Calculated properties

## bare monoclinic HfO2(-111), F atom (bonded to 2 Hf of the surface; F-surface Hf 2.04 to 2.53 Å) of the adsorbed product of the step WF5* → WF4* + F* (earlier: WF6 dissociates at its bond to F), coverage 0.76 per nm²
r²SCAN+rVV10 results
remark: the product may have lower forms
z coordinate relative to the highest non-hydrogen atom of the slab without adsorbate: 0.2 angstrom

## α-cristobalite SiO2(101) with a single-silanol density of 4.9 nm⁻², reaction O-AlEt2* + N2H4 → O-AlEt(NHNH2)* + C2H6 (co-reactant's ligand exchange; following O-H* + AlEt3 → O-AlEt2* + C2H6; the grafted Al is bonded to one O and one OH of the surface), lateral cell size 1.63 nm²
HSE06-D3(BJ)//r²SCAN+rVV10 results
computed HOMO–LUMO gap of the thin slab before reaction (including surface states): 5.11 eV
highest occupied level of the slab relative to the vacuum level before the reaction: -6.53 eV
slab LUMO energy relative to vacuum before the reaction step: -1.42 eV
computed transition-state bandgap of the thin slab with surface states included: 5.94 eV
computed thin-slab band gap including surface states after the reaction and removal of any gaseous product: 5.53 eV
highest occupied orbital energy E_HOMO of the reacted slab (vacuum level at zero, any gaseous product desorbed): -6.55 eV